Formula & Case & Method & Remark & Adsorption energy E_ads (negative = bound) [eV] \\
\hline
atomic I adsorbed on Si-terminated C54-TiSi2(111) precovered with 1.7 C6H6 per nm² & 1.82 nm² cell & optB88-vdW//rev-vdW-DF2 & the same calculation in rev-vdW-DF2 missed its lab check on clean surfaces & -2.61 \\